Simulation summary

monoclinic Fe2Ni3Pd3 in Pm, +1.5% (001) biaxial strain by LAK -> near-Fermi-level density of states (DOS, window half-width ≈ 0.2 eV) 0.674 states/eV per atom, spin polarization near the Fermi level -62.54 %, largest local spin magnetic moment μ_spin 3.117 μB